{"compound": "(100)-oriented Y2Au2Pb surface", "space_group": "P42/mnm, tetragonal", "system": "15.9 Å thick film", "method": "DFT-r2SCAN", "electron work function [eV]": 3.53}